With ωB97M-V/SMD//B3LYP-D4, we obtain for Si-Si bond cleavage in SiH₂(SiH₃)-SiH₃ (a cluster model of silicon) by F⁻ in aqueous solution (1 M etchant, 2 more waters treated explicitly, associative channel) (remark: this method missed its lab check) a complexation free energy at 25 °C (reactant complex minus separated reactants) of 27.0 kJ/mol, a free energy of the Si–F bond-forming transition state TS1 relative to the isolated reactants at 25 °C of 47.7 kJ/mol, a Gibbs free energy at 25 °C of adduct intermediate Int1 referenced to the infinitely separated reactants of 39.2 kJ/mol, a ΔG of the second intermediate vs. separated reactants (bond broken, new group bound to the center, 25 °C) of 75.0 kJ/mol, a free energy of the third transition state (Si–O bond forming, hydrogen transfer) with respect to the isolated reactants at 25 °C of 79.2 kJ/mol and a ΔG(separated reactants → product complex) at 25 °C of -44.2 kJ/mol.
With r2SCAN+rVV10, we obtain for the band of the Al-O stretch of O bonded to two Al and Hf (one mode per cell) at the reacting site after the step HfCl4 → HfCl3* + Cl* on bare α-Al2O3(0001) (1.4 nm² cell) (remark: other bonds also changed, which the equation doesn't show; the product may have lower forms) an average bond length for the stretching mode of 1.783 angstrom and a longitudinal Cartesian force constant between the bonded atoms of 12.8 eV/Å².
With r2SCAN on r2SCAN+rVV10 geometries, we obtain for a Wulff-shaped particle of brookite (Pbca) TiO2 (Δμ(H2O) = -1.0 eV vs. the isolated molecule at 0 K, from bulk and surface energy terms alone) (remark: the same calculation in r2SCAN+rVV10 missed its lab check; probably wrong, as the bulk phases come out in the wrong order) an equivalent sphere diameter above which it is more stable than the rutile (P42/mnm) phase (at that phase's density) of 3.4 nm.
With r2SCAN on r2SCAN+rVV10 geometries, we obtain for the reaction P=O + H2 → P(H)-OH of one molecule with one P=O bond in PSG with a 1:8 P:Si atomic ratio (modeled as Si₃₂P₄O₇₄) (search over bonds of this kind, lowest result) (remark: barely checked against measurements; the glass is a bond-switching model; probably about 0.2 eV too low, to judge by coupled cluster on molecules) a transition-state energy relative to the gas-phase molecule and pristine glass of 1.72 eV.
With PBEsol on r2SCAN geometries, we obtain for La_Ta in trigonal Ta₂C (ditantalum carbide) [#164] (remark: not checked against measurements) a solution energy of La relative to bulk La and bulk Ta of 4.43 eV.
With harmonic transition-state theory on RPBE//rev-vdW-DF2, we obtain for the reaction Al(N(CH3)2)Cl* → AlCl* + N(CH3)2* on Al/Cu-terminated θ-CuAl2(101) a lg(k_fwd/s⁻¹) at 200 °C of 7.9, a lg(k_fwd/s⁻¹) at 300 °C of 8.9, a lg(k_fwd/s⁻¹) at 400 °C of 9.6 and a log10 of the backward rate constant in site⁻¹ s⁻¹ at 300 °C and unit coverages of 9.1.
With B3LYP-D4/C-PCM, we obtain for the second transition state in the aqueous cleavage of the Ge-O bond of Ge(OH)F2-OSiH3 (a cluster model of SiGe's oxide) by H3PO4 (3 further explicit waters, etchant at 1 mol/L, associative path; at this point: Ge-O forms) a Ge-O bond distance (bond to the leaving group) of 1.810 angstrom, a magnitude of the imaginary vibrational frequency of 56 cm^-1, a d(Ge–O) of the forming bond of 2.973 angstrom and an entering group–reaction centre–leaving group angle of 73 °.
Calculations on cleavage along a (001) plane doped with Sc at Mo sites in tetragonal MoSi₂ (moly disilicide) [#139] (C11b structure with 2.44 Sc atoms per nm² (equivalently 1 per 4 2D primitive cells), neutral cell, separation between planes 1.33 Å apart, both faces terminated by Si, relaxed fracture surface with Sc on it) with DFT-r2SCAN yield a net Bader charge of scandium of 1.45 e, a minimum Sc-Si distance of 2.615 angstrom and a height of scandium relative to the outermost substrate atom of -0.71 angstrom.
With RPBE//rev-vdW-DF2, we obtain for the decomposition of adsorbed WOCl₄ to adsorbed WCl₄ and adsorbed O on silicon-terminated tetragonal WSi₂(112) with 12.1 preadsorbed oxygen atoms per square nanometer (1.24 nm² surface supercell) (remark: the barrier may be far too high, as the path may not begin at the reactant's lowest pose; the surface itself rearranges; the layer rearranges into a higher form than its reference, and a lower one may exist; may include a further rebuilding of the surface; it binds differently on the clean surface) a change in transition-state energy from the clean surface, with both energies relative to the gas of 2.69 eV.
With DD-PBE0 on HSE06 geometries, we obtain for an Y_Ge-V_O pair in hexagonal germanium oxide (charge 0, spin 1/2, about C1 symmetry, nucleus: O with 2 Ge at 1.77 to 1.78 Å and 1 Y at 2.90 Å, 1.78 Å from the atom with the most spin) (remark: this charge is never the stable one) a Fermi contact hyperfine coupling a_iso of ¹⁷O of -44.4 MHz, an anisotropic ¹⁷O hyperfine coupling constant b (A∥ = a + 2b) of -17.2 MHz, a ¹⁷O NQCC of -6.35 MHz and a local spin population from Voronoi analysis of 0.095 electrons.
Calculations on a single S atom inserted into amorphous TiSi (in one cell, at the highest saddle of the easiest endless path, with nearby atoms Ti 2.26, Si 2.29, Ti 2.33, Ti 2.39, Ti 2.51, Ti 2.83 Å away) with DFT-r2SCAN (remark: a learned potential made the glass; no mode is imaginary here, as the unstable one also moves the host) yield a lowest of the three normal-mode frequencies of sulfur in a rigid host of 35 cm^-1, a second-highest of the three vibrational frequencies of S in the frozen host of 293 cm^-1 and a S vibrational frequency (frozen host, highest of three modes) of 415 cm^-1.
With HSE06 on r2SCAN geometries, we obtain for amorphous La₂O₃ with one added Sb atom (total cell charge 0, mean over cells of the lowest-energy site) (remark: not checked against measurements; a learned potential made the glass; the glass settled further in some cells; this method may prefer other sites) a solution energy (atomic Sb reference) of -1.52 eV.
With LAK on r2SCAN geometries, we obtain for 1.4×10²¹ cm⁻³ Cd-doped InAlP₂ (P-4m2 host, Al-site dopant fraction 12.5%) (ordered alloy, periodic dopants in charge state q = 0, undoped lattice parameters from r2SCAN, w/o SOC) (remark: not checked against measurements) a valence band maximum minus Fermi energy for the pristine crystal with an equal number of holes in the rigid-band picture of 0.282 eV and a D(EF) for rigid bands of the pure host at matched hole density of 9.7e+21 per eV per cm³.
With harmonic transition-state theory on rev-vdW-DF2, we obtain for the reaction HfH(cyclo[CCHCHCHCH])CpCl* → HfHCpCl* + cyclo[CCHCHCHCH]* on Hf/N-terminated HfN(100) (remark: this method missed its lab check on barriers) a lg(k_fwd/s⁻¹) at 200 °C of -3.8, a lg(k_fwd/s⁻¹) at 300 °C of -0.9, a lg(k_fwd/s⁻¹) at 400 °C of 1.2 and a log10 of the backward rate constant in site⁻¹ s⁻¹ at 300 °C and unit coverages of 4.1.
Calculations on Cl diffusion along the Σ7 (111) twist grain boundary in fcc Cu with DFT-r2SCAN (remark: this method missed its lab check) yield a substitutional Cl energy relative to the most stable Cl site there of 0.00 eV, a substitutional chlorine–copper vacancy pair energy relative to the most stable chlorine state there of 0.08 eV and an energy of the Cl interstitial/interstitialcy relative to the lowest-energy Cl configuration there of 1.68 eV.
With PBEsol ΔSCF on HSE06 geometries, we obtain for a Si atom (bonded to 4 N at 1.66 to 1.84 Å; 2.9 Å from the defect's centre; 4.5 Å into the amorphous Si3N4 from the other interface) at a Si dangling bond (backed by three N) with Sb in place of the Si (charge 0; 6.6 Å into the amorphous Si3N4 from the interface) in a stack of SiO₂/Si₃N₄ stack (remark: atoms' shifts narrowly missed their lab check; one small model of the interface; the frozen core made Si's shifts 12% too large in test molecules) a Si 2p core-level shift relative to the same atom in the defect-free structure of -0.21 eV, an initial-state term of ΔEB(Si 2p) relative to the same atom in the defect-free model of -0.16 eV and a contribution of final-state screening to the silicon 2p XPS shift compared with the same atom without the defect of -0.05 eV.